DFT results

tetragonal W4Ge (P4/nmm, no. 129) by DFT (r2SCAN) => density 17.19 g/cm³, cohesive energy 7.10 eV/atom, states at Fermi level 0.22 per eV per atom
Y2PtSn6 (Cmmm) by DFT (r2SCAN) => shear modulus 40 GPa, Young's modulus 101 GPa
orthorhombic W2ZrN4 (Pbcn, no. 60) by DFT (r2SCAN) => magnetic moment 0.00 μB/atom
trigonal Pt3SbP5 (P3, no. 143), (10-12) slab by DFT (r2SCAN) (remark: may be polar) => surface energy 1.53 J/m2
tetragonal MgCsP (P4/nmm, no. 129) by r²SCAN+rVV10 => density 3.67 g/cm³, energy above competing phases -156 meV/atom, cohesive energy 2.86 eV/atom
rhombohedral Sn4SbTe2 (R3m, no. 160) by DFT (r2SCAN) => volume 34.1 Å³/atom
rhombohedral RhScO3 (R32, no. 155) by DFT (r2SCAN) => magnetic moment 0.00 μB/atom
tetragonal Ba3SiO5 (I4/mcm, no. 140), (112) slab by DFT (r2SCAN) (remark: may be polar) => surface energy 1.47 J/m2
SrCa3Cu4N4 (P-4m2), gap: HSE06, wavelength: 589, thickness: 500 by r²SCAN with independent particles and HSE06's gap => spread of the onset of absorption between polarisations 0.41 eV, absorption coefficient at 589 nm 18.20 per μm, limiting solar efficiency of a film 500 nm thick 29.7 %, electronic permittivity by independent particles 8.06
cubic HgCa7O8 (Fm-3m, no. 225) by hybrid DFT (HSE06) => calculated band gap 3.36 eV
tetragonal Zn2Cu2Ni3Ta3Cs6As10 (P-4m2, no. 115) by DFT (r2SCAN) => magnetic moment 0.00 μB/atom
monoclinic Al2Si2O7 (C2/m, no. 12), (111) slab by DFT (r2SCAN) (remark: perhaps lowered by a distortion) => surface energy 0.70 J/m2
orthorhombic SnGaIn2HgP5 (C222_1, no. 20) by DD-r²SCANH with spin-orbit coupling => calculated band gap 1.23 eV
VWMnFe3Al2 (R3m), (01-15) surface, no spin by DFT (r2SCAN) => surface energy 3.58 J/m2
Zr2TiGeO8 (I-4) by hybrid DFT (HSE06) => calculated least direct gap 5.19 eV
triclinic Hf4La3RbSb2Te2O24 (P1, no. 1) by DFT (r2SCAN) => volume 13.6 Å³/atom
monoclinic PdNiY3 (P2/m, no. 10) by DFT (r2SCAN) => density 6.03 g/cm³, energy above competing phases 11 meV/atom, cohesive energy 4.74 eV/atom, states at Fermi level 0.77 per eV per atom
low-pressure Mg3BN3, neutral B monovacancy (V_B) by DFT (r2SCAN) => change of the net moment by a vacancy 1 μB
orthorhombic InPd5Y (Cmmm, no. 65), (010) slab, slab: large by RPBE => adsorption energy of O by RPBE 1.92 eV
monoclinic ordered Sn0.1Si0.9 (Cc, no. 9) by the study of doping limits (r²SCAN, against HSE06's band edges) => p-type doping limit above the valence-band top -1.36 eV, n-type doping limit below the conduction-band bottom -1.03 eV
orthorhombic Ta2ZrC3 (Fddd, no. 70) by DFT (r2SCAN) => bulk modulus 302 GPa
trigonal Ta2N (P-3m1, no. 164) by DFT (r2SCAN) => density 15.58 g/cm³, energy above competing phases 122 meV/atom, cohesive energy 7.81 eV/atom, states at Fermi level 0.37 per eV per atom [measured: Ta2N (P63/mmc): density = 15.6 g/cm³ (300 K, bulk material), cohesive energy = 7.98 eV per atom (atomization enthalpy at 298 K, thermochemical cycle)]
Ba4Nb6O13 (I4mm) by DFT (r2SCAN) => formation energy -2.88 eV/atom
CdIn2GeN4 (I-42m) by DFT (r2SCAN) => shear modulus 63 GPa, Young's modulus 166 GPa